Simulation summary

Compound; Symmetry; Case; Functional; Remark; Result
AgC4CuN6; Amm2; -; r²SCAN; doubtful; directional harmonic mean hole mass ⟨1/m_h*⟩⁻¹ 6.681 m_e
Bi2Ca5OSe; P4/mmm; -; r²SCAN; -; "directional harmonic mean hole mass ⟨1/m_h*⟩⁻¹ 0.216 m_e; shear modulus (VRH average) 33.41 GPa; Hill-averaged Young's modulus 81.74 GPa; stiffness matrix element C11 99.06 GPa; stiffness matrix element C12 22.98 GPa"
MgCdZn4Se6; P3m1; -1.5% uniaxial strain along [1-100]; MS-PBEl; -; directional harmonic mean hole mass ⟨1/m_h*⟩⁻¹ 0.424 m_e
KSe2V; P6_3/mmc; -; WC; -; directional harmonic mean hole mass ⟨1/m_h*⟩⁻¹ 0.987 m_e
titanite-type CaGe2O5; C2/c; at 16 GPa; r²SCAN; -; "directional harmonic mean hole mass ⟨1/m_h*⟩⁻¹ 2.685 m_e; median optical transition energy 11.44 eV"
C16F8I2; P2_1/c; at 6 GPa; r²SCAN+D3(BJ)-ATM; -; directional harmonic mean hole mass ⟨1/m_h*⟩⁻¹ 1.747 m_e
GaAlN2; Cm; +1.5% biaxial strain in the (100) plane, other dimensions held; LDA; -; directional harmonic mean hole mass ⟨1/m_h*⟩⁻¹ 0.533 m_e
AlCoO6Sc2; R3; -; GGA-PBEsol; -; directional harmonic mean hole mass ⟨1/m_h*⟩⁻¹ 3.717 m_e